According to r2SCAN+U, orthorhombic potassium manganese chloride (Pnma, orthorhombic) has a shear modulus of 15.5 GPa, a Young's modulus of 40.3 GPa, a Poisson ratio of 0.30, a density of 2.67 g/cm³, a hydrostatic bulk modulus of 33.8 GPa and a universal anisotropy index of 0.12. When KMnCl3 (tetragonal perovskite) is measured, the density is 2.67 g/cm³ (flotation in toluene).